Calculations on tetragonal Nb₅Se₄ (I4/m) (+0.75% shear strain between [001] and [100]) with GFN1-xTB (tight binding) yield a density of states N(E) averaged over approximately EF ± 0.2 eV of 1.260 states/eV per atom, a strain energy per atom of 0.151 meV per atom and a shear component of the stress tensor of 0.273 GPa.
With LDA, we obtain for tetragonal Ti₃Au (P4/mmm) a density of states N(E) averaged over approximately EF ± 0.2 eV of 1.060 states/eV per atom and a Fermi velocity averaged over the Fermi surface of 1.911 10⁵ m/s.